| crystal | space group | functional | long-wavelength limit of the optical refractive index n_∞ | high-frequency dielectric constant | index of refraction at 589 nm | long-wavelength Δn | optical birefringence at 589 nm | Abbe value |
|---|---|---|---|---|---|---|---|---|
| tetragonal MgO4Sb2 | P42/mbc, #135 | r2SCAN shifted to the HSE06 gap | 2.05 | 4.19 | 2.12 | 0.049 | 0.063 | 18 |